| Crystal | Space group | Method | Result |
|---|---|---|---|
| G-phase Sc$_6$Ni$_{16}$Si$_7$ | - | r2SCAN | on-site magnetic moment m_Sc 0.03 μB |
| KGd(BH$_4$)$_4$ | P2$_1$/c, No. 14 | r2SCAN | on-site magnetic moment m_Gd 6.87 μB |
| AuNp$_2$I$_8$ | P$\bar{1}$, No. 2 | r2SCAN+rVV10 | on-site magnetic moment m_Np 3.48 μB |
| Ag$_2$Mn$_2$AlS$_6$ | C2/m, No. 12 | r2SCAN | on-site magnetic moment m_Ag -0.05 μB; on-site magnetic moment m_Mn 3.53 μB |
| Na$_2$UTiSe$_4$ | P2/m, No. 10 | r2SCAN | on-site magnetic moment m_U 2.29 μB; on-site magnetic moment m_Ti 1.26 μB |
| MnFePd$_4$Ga$_2$ | P4/mmm, No. 123 | r2SCAN | on-site magnetic moment m_Mn 4.13 μB; on-site magnetic moment m_Fe 3.30 μB; on-site magnetic moment m_Pd 0.13 μB |
| LiCaUBr6 | P-31c | r2SCAN+U | on-site magnetic moment m_U 2.79 μB |
| FeTeSe | P2/m, No. 10 | r2SCAN | on-site magnetic moment m_Se 0.04 μB |